Simulation summary

formula & space group & case & method & remark & total magnetic moment per atom [Bohr magnetons per atom] & experiment \\
\hline
Pd9MoTa2 & P4/mmm & - & DFT (PBEsol) & doubtful & 0.32 & - \\
C15 Al2U & - & +3% axial strain in the [001] direction & HSE06 hybrid DFT & - & 1.08 & - \\
NiBa3N2O & P4/mmm & - & DFT (PBEsol) & - & 0.25 & - \\
Fe3Si & Fm-3m & -1.2% axial strain in the [001] direction & DFT (PBEsol) & - & 1.17 & unstrained Fe3Si (D0_3, Fm-3m): saturation moment per atom 1.27 μB (6.5 K, bulk, prepared at 800 C) \\
ordered MnAl0.5Ga0.5 & P4/mmm & - & DFT-LDA & - & 1.09 & - \\
Mn3O & P6322 & - & DFT (PBEsol) & not the ground state & 0.87 & - \\
Cu3CoIr4Sr8 & R3m & - & DFT (PBEsol) & - & 0.12 & - \\
Fe2Ni7 & P-62m & +2.4% biaxial strain in the (10-10) plane & DFT (PBEsol) & - & 1.07 & - \\
MnPt2Se6 & C2/m & spins alternating (110) planes & HSE06 hybrid DFT & - & 0.01 & - \\
FeBiNa2O4 & P2/m & - & AM05 & - & 0.00 & - \\
NiCrHf2 & P4/mmm & at the lattice parameters of Hf2CrPt & r²SCAN+SOC & doubtful & 0.36 & - \\
CrRbTeO6 & P312 & at 5 GPa & mTASK & - & 0.11 & - \\